Simulation summary

According to HSE06, KLi(NO3)2 (P-4) has a theoretical minimum direct energy gap of 5.52 eV.
According to r2SCAN+rVV10, NaInBr2 (R-3m) has a net spin moment of 0.00 μ_B/atom.
According to HSE06, RhPoBr (C2/m) has a theoretical minimum direct energy gap of 1.42 eV.
According to r2SCAN+rVV10, orthorhombic SnCl₂·H₂O (P2₁2₁2₁, no. 19) has a heat of formation of -1.14 eV/atom.
At the PBEsol with the coupling to phonons level, CsCl-type LiTl shows a Sommerfeld constant γ of 2.73 mJ/(mol K²).
According to r2SCAN, α-BBO (BaB₂O₄) has a ρ_calc of 3.72 g/cm³ and a cohesive energy of 6.58 eV/atom. Measurements on BaB2O4 (β, R3c) find a density of 3.85 g/cm³ (298 K).
According to PBEsol, Reuss's bound at 300 K, rhombohedral Li₄HgP₂ (R3m, no. 160) has a BR (300 K, PBEsol) of 45.2 GPa.
According to r2SCAN, monoclinic IrSbAs (P2₁/c, no. 14) (remark: without LO-TO splitting) has a highest phonon wavenumber at q = 0 (without LO–TO splitting) of 291 1/cm.
At the vdW-DF3-opt2 level, ScTeI (Pmmn) shows a heat of formation of -1.25 eV/atom.
At the r2SCAN level, tetragonal CaMg₄PbGe₂ (P4/mmm, no. 123) shows a heat of formation of -0.33 eV/atom.
At the phonons alone in PBEsol, at 300 K level, trigonal Sc₄SnCN₂ (P3m1, no. 156) shows an electron mean free path λ (300 K) of 9.0 nm.
According to r2SCAN+rVV10, trigonal Tl₈V₂O₉ (P-3, no. 147) has an atomic volume of 22.1 Å3/atom.